Computed values

According to BLYP, TaIr5 (space group C2/m) has a near-Fermi-level density of states (DOS, window half-width ≈ 0.2 eV) of 0.950 states/eV per atom.
According to G0W0+BSE, GaNbF8 (space group Cmmm) has an Eb (lowest direct exciton) of 1.718 eV, a reflectance at 589 nm of 4.745 % and a refractive index at 589 nm of 1.557.
According to HSE, LiZrIrSn (space group F-43m) has a second-order elastic constant C44 of 111.2 GPa, a polycrystalline Poisson's ratio ν (Hill average) of 0.267, a vL (polycrystal) of 5.144 km s⁻¹, an aggregate shear-wave velocity VS of 2.902 km s⁻¹ and a θD from elastic constants of 376.4 K.
At the SevenNet-l3i5 (machine-learned potential) level, MgTiBr6 (space group R-3) shows an isotropic shear modulus μ (Hill approximation) of 13.21 GPa, a Young's modulus (Voigt–Reuss–Hill average) of 32.61 GPa, a second-order elastic constant C11 of 33.52 GPa, a second-order elastic constant C12 of 6.94 GPa, a second-order elastic constant C13 of 15.82 GPa and a second-order elastic constant C33 of 46.44 GPa.
According to HSE, K4Au2PBi (space group Amm2) (-1% uniaxial strain along [100]) has an atomic volume of 32.7 Å³ per atom.
According to SCAN+rVV10, FeBi2O6 (space group Pnnm) has a near-Fermi-level density of states (DOS, window half-width ≈ 0.4 eV) of 0.283 states/eV per atom, a spin polarization near the Fermi level of -2.55 % and a maximum site-projected spin moment of 2.072 Bohr magnetons.
According to PET-MAD-S 1.6 (machine-learned potential), AuAg (space group P4/nmm) has an E − E(P21/m) of 39.33 meV atom⁻¹.
According to SevenNet-0 (machine-learned potential), Co4PtNi5 (space group C2/m) has a lowest zone-center optical phonon frequency (negative if imaginary) of 87.78 cm-1.
At the PBEsol+D3(BJ) level, In3GaAs3P (space group P4/mmm) ((001) biaxial strain, ε = +2.4%) shows a near-Fermi-level density of states (DOS, window half-width ≈ 0.2 eV) of 0.587 states/eV per atom.
According to HSE, NbWTi4Si2C8 (space group Pm) has a near-Fermi-level density of states (DOS, window half-width ≈ 0.4 eV) of 0.180 states/eV per atom.
At the HSE03 level, L10 CoPt (space group P4/mmm) ((001) biaxial strain, ε = -2.25%) (remark: doubtful) shows an energy relative to the unstrained structure of 7.270 meV atom⁻¹.
At the AM05 level, Nb2Cr4Mo3 (space group P-3m1) shows a near-Fermi-level density of states (DOS, window half-width ≈ 0.2 eV) of 0.550 states/eV per atom.
At the HISS level, LiHf2Cl6 (space group P-31m) shows a near-Fermi-level density of states (DOS, window half-width ≈ 0.2 eV) of 0.538 states/eV per atom.
According to GGA-PBEsol, V4NO (space group I41md) (on the lattice of Ti4NO) has a near-Fermi-level density of states (DOS, window half-width ≈ 0.4 eV) of 1.008 states/eV per atom.
At the GGA-PBEsol level, Co3CuAl4 (space group P2/m) (+2.4% uniaxial strain along [001]) shows an atomic volume of 12.1 Å³ per atom.
At the MS-PBEl level, Cu3BrI2 (space group Imm2) shows an atomic volume of 26.0 Å³ per atom.
At the EAM (force field) level, MoPtPdCu (space group F-43m) (remark: without LO-TO splitting) shows an ω_max(Γ) of 192 cm-1.
According to r²SCAN, VGe2 (space group Fddd) has a unit-cell edge length a of 4.788 Å, a lattice parameter b of 8.482 Å, a lattice parameter c of 8.576 Å, a mass density of 7.484 g/cm³, a mean distance to the closest neighbouring atom of 2.549 Å and a d_min(V–any atom) of 2.561 Å.
According to r²SCAN, Ti3Se5 (space group C2/c) (+1.2% uniaxial strain along [010]) has a maximum first-shell bond length around selenium of 2.669 Å and an average lateral strain of -0.289 %.
According to r²SCAN, Cu2CdSiS2Se2 (space group C2) (shear strain of +1.5% between the [100] and [010] directions) has a calculated lowest direct bandgap of 1.069 eV.
At the PET-MAD-S 1.6 (machine-learned potential) level, BaMoO4 (space group I4_1/a) (under 16 GPa pressure) shows a second-order elastic constant C44 of 31.26 GPa, a polycrystalline Poisson's ratio ν (Hill average) of 0.427, a vL (polycrystal) of 4.993 km s⁻¹, an aggregate shear-wave velocity VS of 1.777 km s⁻¹ and a θD from elastic constants of 249.3 K.
According to GGA-PBEsol, Ba2ScNbO6 (space group Amm2) ((010) biaxial strain, ε = -4.5%) (remark: doubtful) has an effective mass of electrons of 0.82 m_0.
At the GFN1-xTB (tight binding) level, PbSi6C3Ge4 (space group Imm2) shows a near-Fermi-level density of states (DOS, window half-width ≈ 0.4 eV) of 0.220 states/eV per atom.
According to GGA-PBEsol, SiTe2 (space group Pa-3) (+1.6% uniaxial strain along [111]) has a near-Fermi-level density of states (DOS, window half-width ≈ 0.4 eV) of 0.566 states/eV per atom.
According to LDA, MnPtCu2 (space group P4/mmm) (at 10 GPa) has a net spin moment of 1.08 Bohr magnetons per atom.
According to MACE-MPA-0 (machine-learned potential), Mo2Fe3Co (space group P63/mmc) has an E_f of -0.01 eV/atom.
According to GLLB-SC, SiSn (space group P-3m1) (+1% uniaxial strain along [11-20]) (remark: doubtful) has a calculated lowest direct bandgap of 0.447 eV.
At the HSE06+D3 level, OsHBr2Cl4 (space group C2/m) ((100) biaxial strain, ε = -1%) shows a unit-cell edge length a of 6.715 Å, a lattice parameter b of 10.92 Å, a lattice parameter c of 6.351 Å, a mass density of 3.837 g/cm³, a mean distance to the closest neighbouring atom of 2.054 Å and a minimum first-shell distance around Cl of 2.270 Å.
According to r²SCAN, VPt2Al4 (space group R-3m) (+1% axial strain in the [1-100] direction) (remark: not the ground state; doubtful: the result may have an error that comes from the set-up or the analysis) has a maximum site-projected spin moment of 2.322 Bohr magnetons.
At the AM05 level, delafossite CuAlO2 (space group R-3m) (+3% axial strain in the [1-100] direction) (remark: doubtful: the result may owe much to the strain of another method's geometry) shows a calculated lowest direct bandgap of 2.615 eV.
According to HSE, Co6Sn5Al (space group Cmmm) (remark: doubtful: it includes the strain energy of another functional's geometry) has an E_f of 0.09 eV/atom.
At the HSE level, Y2AuPt3 (space group P4mm) (remark: without LO-TO splitting) shows an ω_max(Γ) of 176 cm-1.